Calculations on SiSbSe3 in R-3 with rVV10 yield a calculated direct gap E_g,dir of 0.235 eV. With HSE06, we obtain for ScBiO₃ in P2₁/c, #14 a calculated direct gap E_g,dir of 4.048 eV. With HSE06, we obtain for the (010) surface of GaAlS₃ in Pnma, #62 (film thickness 5.3 Å) a calculated direct gap E_g,dir of 3.327 eV. With HSE06, we obtain for a (100) film of HfZrSn₂S₈ (roughly 12 angstroms thick) a calculated direct gap E_g,dir of 1.319 eV. Calculations on the (100) surface of ordered Hf₀.₅Ti₀.₅S₂ in P2₁, #4 (film thickness 11.6 Å) with LDA yield a calculated direct gap E_g,dir of 0.512 eV. With HISS, we obtain for MgCd₂HgTe₄ in R3m, #160 a calculated direct gap E_g,dir of 1.382 eV and a directionally averaged hole effective mass (harmonic mean) of 0.227 m0. Calculations on the (010) surface of RbKC2 in Pnma (5.7 Å film) with HSE06 yield a calculated direct gap E_g,dir of 3.356 eV. With HISS, we obtain for the (100) surface of Ba₄Bi₂O in I4mm, #107 (film thickness 10.4 Å) (remark: doubtful: the cells may differ in a second way, such as a distortion that only some of them made, so their differences needn't come from the stated change) a calculated direct gap E_g,dir of 0.630 eV. With LDA, we obtain for AgZnGaS₃ in Cm, #8 a calculated direct gap E_g,dir of 0.519 eV. Calculations on the (101) surface of silver aluminum selenide in P4₂/m, #84 (film thickness 8.6 Å) with r²SCAN yield a calculated direct gap E_g,dir of 2.921 eV. Experimentally, bulk AgAlSe2 (chalcopyrite, I-42d) has a band gap of 2.55 eV. With r²SCAN, we obtain for the (010) surface of Ag₃Cd₂BiO₆ in C2/m, #12 (film thickness 10.1 Å) a calculated direct gap E_g,dir of 0.212 eV. With PBEsol, we obtain for the (11-20) surface of InAl₃N₂As₂ in P3m1, #156 (film thickness 3.6 Å) a calculated direct gap E_g,dir of 1.961 eV. With HSE06, we obtain for the (001) surface of YScN2 in I41/amd (9.3 Å film) a calculated direct gap E_g,dir of 1.146 eV. Calculations on the (11-20) surface of magnesium zirconate in R-3, #148 (film thickness 10.7 Å) with HSE06 yield a calculated direct gap E_g,dir of 5.126 eV. Calculations on the (11-20) surface of Ca4N2BrI in R-3m (7.4 Å film) with PBEsol yield a calculated direct gap E_g,dir of 1.351 eV. With r2SCAN+D3(BJ), we obtain for a sheet of BiTe₂Br₄ in P-1, #2 (1 layer thick) a calculated direct gap E_g,dir of 0.994 eV.